Simulation summary

crystal, case, method, remark, Ga 1s XPS binding energy shift (initial-state approximation) referenced to the mean of all Ga sites in the defect-free film [eV], defect-induced initial-state shift in the Ga 1s binding energy of the same atom [eV]
a-InGaZnO4, "Ga atom (bonded to 4 O; 3.60 Å from the defect) at an O vacancy (charge +2; the missing O was bonded to 2 In and 1 Ga; nearest metals In at 2.3 Å, In at 2.5 Å, Ga at 3.0 Å, In at 3.2 Å and Ga at 3.4 Å)", r2SCAN, "not checked against measurements; a learned potential made the glass; without the cell's charged background, about 0.2 eV higher per unit of positive charge; with the core hole its sign may differ", 0.07, 0.20